Calculated properties

crystal & symmetry & functional & remark & bulk modulus [GPa] \\
\hline
LiZnAs & P6_3/mmc & PBEsol & - & 45 \\
LaFI2 & P63/mmc & rVV10 & - & 29 \\
WNi2 & Immm & r2SCAN & - & 274 \\
HgIn2Te3Se & Cm & PET-OMAD-S (machine-learned potential) & - & 27 \\
HgInF5 & Cmcm & PBEsol & - & 63 \\
Ag2CuRu & P4mm & PBEsol & - & 168 \\
Zr3CuPtNiAl3 & P-6 & MACE-MPA-0 (machine-learned potential) & - & 130 \\
B7PSb6 & I-4m2 & PBEsol & - & 112 \\
CaLaNi2Si4 & Amm2 & SevenNet-l3i5 (machine-learned potential) & - & 103 \\
Sc2HfMn & P4/mmm & MACE-MPA-0 (machine-learned potential) & - & 49 \\
GaAlNP & P222_1 & PBEsol & - & 121 \\
Pt2AuZn3 & P4/mmm & PBEsol & - & 176 \\
Ni2AgIn3 & Cmmm & MACE-MPA-0 (machine-learned potential) & - & 80 \\
Ti2TaCu3 & Pmmm & HSE06 & doubtful: it relaxed to a cell whose proportions differ from the given one's by over 8% & 144 \\
CrRh2 & P6_3/mmc & HSE06 & - & 280 \\
Zn2GeSiAs4 & I-4 & PBEsol & - & 72 \\
YRu2B2 & I4/mmm & r2SCAN & - & 127 \\
KAg3HfSe4 & P-43m & PBEsol+SOC & - & 35 \\
Sn7Ge3Pb2 & P3m1 & PBEsol & - & 43 \\
Sn2SiGe3 & P3m1 & PBEsol & - & 59 \\
NaLi3Zn2Ge2Se8 & P1 & r2SCAN & - & 36 \\
MoMn2Pt & P4/mmm & PET-OMat-S (machine-learned potential) & - & 110 \\
Ti6ZnSn & Pm-3 & HSEsol & - & 130 \\
Li2RbPSe3S & Cm & PBEsol & - & 26 \\
TiAu2Ga & P63/mmc & SevenNet-l3i5 (machine-learned potential) & - & 128 \\
CaPdGe & P6_3/mmc & PBEsol & - & 67 \\
Ta2WZrC4 & Cmmm & PBEsol & - & 329 \\
Ga2AlPBi2 & Imm2 & PBEsol & - & 52 \\
RuCu3 & Pmmm & PET-MAD-S 1.6 (machine-learned potential) & - & 173 \\
Zr2RuN3 & P-3m1 & PET-OMat-S (machine-learned potential) & - & 262 \\
Be3MgS3Se & P3m1 & PBEsol & - & 78 \\
Mg2CdZnS4 & Cm & PBEsol & - & 62 \\